Calculated properties

MnAlSn (P4/nmm) (+−+− spin arrangement) was studied in WC, where its total magnetic moment per atom equals 0.00 Bohr magnetons per atom.
Al6SbAs5 (R3) was studied in MACE-MPA-0 (machine-learned potential), where its lowest q = 0 optical phonon frequency ν_opt (minus sign if imaginary) equals 78.62 cm⁻¹.
Within PET-OMat-S (machine-learned potential), cobalt digermanide (P42/mnm) (ε_biax = +1% in the (001) plane) is found to have an atomic volume of 17.2 Å³/atom.
RbSrSb (P63/mmc) was studied in r2SCAN, where its elastic stiffness constant C13 equals 14.78 GPa, its elastic stiffness constant C33 equals 35.18 GPa, its elastic stiffness constant C44 equals 22.62 GPa, its ν (Hill average) equals 0.216, its longitudinal wave velocity of the polycrystalline aggregate equals 3.364 km s⁻¹ and its v_t (polycrystal) equals 2.025 km s⁻¹.
YSeO3F (P-1) was studied in SevenNet-l3i5+D3(BJ) (machine-learned potential), where its lowest q = 0 optical phonon frequency ν_opt (minus sign if imaginary) equals 46.97 cm⁻¹.
Within GW (G0W0 from HSE06), NiAg2Mn2O6 (R3) (under 2 GPa pressure) is found to have a computed E_g of 3.36 eV.
Within LDA, CuInCr4Se8 (F-43m) (spins up-up-down-down) is found to have a maximum atom-resolved spin moment of 2.614 μ_B and an energy relative to the ferromagnetically initialized state of 31.16 meV per Cr atom.
Within PBEsol, Cu5Ge (C2/m) is found to have a ΔH_f of -0.02 eV per atom.
Within r2SCAN, La2WO6 (C2/m) is found to have a computed E_g of 2.22 eV.
Within evGW0@r2SCAN, Pb4CdS3Se2 (I4/mmm) is found to have a computed E_g of 1.03 eV.
Y4Zn4AlPb (P4/m) (ε_biax = -2.4% in the (100) plane) was studied in HSE06, where its computed E_g equals 0.00 eV.
Within r2SCAN, BaFeMnP2 (I-4m2) is found to have a total magnetic moment per atom of 0.78 Bohr magnetons per atom.
GeSi6C7 (Imm2) was studied in PBEsol, where its m_h* (harmonic average over directions) equals 0.511 m0.
Within MS1, ordered Cd0.5Mg0.5O (I-42d) (remark: doubtful: it includes the strain energy of another functional's geometry) is found to have a ΔH_f of -1.88 eV per atom.
Within PBEsol, MnFe4Co2Pd (P42/mmc) is found to have an atomic volume of 11.7 Å³/atom.
Within r2SCAN, AgBiF4 (Pmn21) is found to have an electron band mass of 0.61 m0.
In2Se5 (Cc) ([100] axis strained uniaxially by -2%) was studied in r2SCANh, where its computed E_g equals 2.01 eV.
ZrMnNi6 (P4/mmm) was studied in PBEsol+SOC, where its total magnetic moment per atom equals 0.54 Bohr magnetons per atom.
Ir2Si (Fm-3m) was studied in r2SCAN, where its compression modulus equals 277 GPa.
ordered HfS1.5Te0.5 (P3m1) was studied in rVV10 (remark: without LO-TO splitting), where its top zone-centre optical mode equals 307 cm⁻¹.
AuAsTe (C2/c) was studied in PET-OMAD-S (machine-learned potential) (remark: doubtful: it relaxed to a cell whose proportions differ from the given one's by over 8%), where its lowest q = 0 optical phonon frequency ν_opt (minus sign if imaginary) equals 38.20 cm⁻¹.
Sc4GeSe3 (P2/c) (ε_biax = -3% in the (001) plane) was studied in AM05, where its DOS within ~0.4 eV of E_F equals 0.411 states/eV per atom.
Within LDA, Ir5Ni2Si2Ge2 (P3m1) is found to have a ΔH_f of -0.26 eV per atom.
UPd2Si2 (I4/mmm) (+3.6% biaxial strain in the (001) plane, other dimensions held) was studied in PBEsol, where its total magnetic moment per atom equals 0.00 Bohr magnetons per atom.